DFT results

Compound & Case & Theory & Remark & Initial-state average ICOHP of the back bonds to As left unbroken, for surface Ga that gains 1 added Cl neighbors [eV] & Mean ICOHP per intact Ga–As back bond in the modified surface, surface Ga carrying 1 added Cl [eV] \\
\hline
initially bare GaAs(110), after adsorbing 1.5 Cl per nm² & 1.35 nm² cell & r²SCAN+rVV10 & from a provisional projection & -5.45 & -4.75 \\